* GaF$_3$(01-12) (5-fold-coordinated site), reaction Ga(HCOO)2* + F* → Ga vacancy + GaF(HCOO)2(g) at a top Ga atom (originally bonded to 5 F), A = 2.01 nm² per surface cell: r2SCAN+rVV10 (remark: not checked against measurements; a state may be metastable) energy required for desorption of the etch product 5.67 eV
* Ru solute at the fcc Cu Σ3 (111)[1-10] STGB (coherent twin), substitutional at Cu site, 1.51 solute atoms/nm²: r2SCAN meta-GGA (remark: the solute's site lies off the boundary plane) minimum Ru-Cu distance 2.55 Å, net Bader charge of the Ru solute atom -0.24 e, additional expansion perpendicular to the boundary plane vs. the clean boundary 0.03 Å
* molybdenum (space group Im-3m), freestanding 1.78 nm thick membrane with (110) surface orientation, made, 8 atomic layers thick, top surface covered by an ordered fluorine overlayer at 7.1 atoms nm⁻²: r2SCAN meta-GGA relaxed interlayer spacing d_1,2 (layers numbered from the top) 2.182 Å, relaxed interlayer spacing d_2,3 (layers numbered from the top) 2.243 Å, relaxed interlayer spacing d_3,4 (layers numbered from the top) 2.231 Å
* cobalt monosilicide (space group P2$_1$3), freestanding 1.1 nm thick membrane with (100) surface orientation, made, 20 atomic planes, top and bottom both Co/Si-terminated, each 0.87 Å from the next Co/Si layer inward as cut, ordered overlayer of 5.2 H adatoms per nm² on the upper surface: r2SCAN meta-GGA (remark: magnetic here, unlike the bulk, perhaps spuriously; functionals differ widely on its moments) DOS(E$_F$) normalised by the number of atoms in the conductor 0.244 states/(eV atom)